First-principles data

Calculations on the protonolysis channel of the gas-phase In(CH3)3 + CH3C(O)OH reaction leading to In(CH3C(O)O)(CH3)2 + CH4 with transition-state theory with Eckart tunneling on r2SCAN-D4//ωB97X-D3(BJ) (remark: the same calculation in ωB97M-V missed its lab check on rates; overstated, as the saddle lies below the reactants) yield a log10(k_∞/cm³ molecule⁻¹ s⁻¹) at 100 °C of -9.6, a log10(k_∞/cm³ molecule⁻¹ s⁻¹) at 200 °C of -10.3, a log10(k_∞/cm³ molecule⁻¹ s⁻¹) at 300 °C of -11.1 and a log10(k_∞/cm³ molecule⁻¹ s⁻¹) at 400 °C of -11.6.